* a-InGaZnO (In:Ga:Zn = 1:1:4), In atom (with a share of the trapped electrons; neighbours O at 2.16, 2.24 and 2.33 Å; nearest metal Zn at 2.65 Å; 4.11 Å from the defect) at an O vacancy holding one H (charge -1; as H on metal; the missing O was bonded to 1 Ga and 3 Zn; nearest metals Ga at 1.7 Å, Zn at 2.0 Å, Zn at 2.5 Å, Zn at 2.6 Å and Zn at 3.3 Å): HSE06 on r²SCAN geometries (remark: such values missed their lab check, which had only other elements; a learned potential made the glass; it may ionize in a larger cell; metals trap two of the electrons, and in HSE06 such forms are almost never as stable as charge +1; includes a lasting rearrangement of the glass) quadrupole coupling C_Q of ¹¹⁵In -388 MHz, field-gradient asymmetry η 0.13
* a-InGaZnO (In:Ga:Zn = 1:3:6), In atom (bonded to 5 O; 2.72 Å from the defect) at interstitial H (charge -1; as a hydroxyl; nearest metals Ga at 2.4 Å, Zn at 2.6 Å, In at 2.7 Å, In at 2.7 Å and Zn at 3.0 Å): HSE06 on r²SCAN geometries (remark: such values missed their lab check, which had only other elements; a learned potential made the glass; metals trap two of the electrons, and in HSE06 such forms are almost never as stable as charge +1) quadrupole coupling C_Q of ¹¹⁵In 254 MHz
* a-InGaZnO (In:Ga:Zn = 2:1:3), In atom (bonded to 5 O; 3.05 Å from the defect) at an O vacancy (charge +2; the missing O was bonded to 1 In, 1 Ga and 2 Zn; nearest metals Zn at 2.1 Å, Zn at 2.2 Å, In at 2.4 Å, Ga at 2.5 Å and In at 3.0 Å): HSE06 on r²SCAN geometries (remark: such values missed their lab check, which had only other elements; a learned potential made the glass) quadrupole coupling C_Q of ¹¹⁵In 175 MHz
* a-InGaZnO (In:Ga:Zn = 10:1:1), In atom (bonded to 6 O; 2.91 Å from the defect) at interstitial H (charge +1; as a hydroxyl; nearest metals Zn at 2.2 Å, In at 2.6 Å, In at 2.7 Å, In at 2.8 Å and In at 2.9 Å): HSE06 on r²SCAN geometries (remark: such values missed their lab check, which had only other elements; a learned potential made the glass) quadrupole coupling C_Q of ¹¹⁵In 199 MHz
* a-InGaZnO (In:Ga:Zn = 3:1:2), In atom (bonded to 5 O at 2.08 to 2.23 Å) (the higher in coupling of 2 such), pristine structure from quench run 1: HSE06 on r²SCAN geometries (remark: such values missed their lab check, which had only other elements; a learned potential made the glass) quadrupole coupling C_Q of ¹¹⁵In 267 MHz
* a-InGaZnO (In:Ga:Zn = 1:2:1), In atom (bonded to 5 O; 2.73 Å from the defect) at interstitial H (charge +1; as a hydroxyl; nearest metals Zn at 2.3 Å, Ga at 2.5 Å, In at 2.7 Å, Zn at 2.8 Å and Ga at 3.0 Å): LAK on r²SCAN geometries (remark: such values missed their lab check, which had only other elements; a learned potential made the glass; includes a lasting rearrangement of the glass) quadrupole coupling C_Q of ¹¹⁵In 178 MHz
* a-InGaZnO (In:Ga:Zn = 2:3:1), In atom (neighbours O at 2.06, 2.10, 2.14, 2.33 and 2.54 Å; nearest metal Ga at 3.12 Å; 3.83 Å from the defect) at an O vacancy (charge +2; the missing O was bonded to 2 In, 1 Ga and 1 Zn; nearest metals Ga at 1.7 Å, Zn at 2.1 Å, In at 2.4 Å, In at 2.5 Å and In at 3.5 Å): HSE06 on r²SCAN geometries (remark: such values missed their lab check, which had only other elements; a learned potential made the glass; includes a lasting rearrangement of the glass) quadrupole coupling C_Q of ¹¹⁵In -338 MHz, field-gradient asymmetry η 0.31
* a-InGaZnO (In:Ga:Zn = 1:4:1), In atom (bonded to 6 O; 3.34 Å from the defect) at interstitial H (charge +1; as a hydroxyl; nearest metals In at 2.5 Å, In at 2.7 Å, Ga at 3.0 Å, In at 3.2 Å and In at 3.3 Å): r2SCAN meta-GGA (remark: such values missed their lab check, which had only other elements; a learned potential made the glass; the sign means little, as η is near 1) quadrupole coupling C_Q of ¹¹⁵In -137 MHz, field-gradient asymmetry η 0.99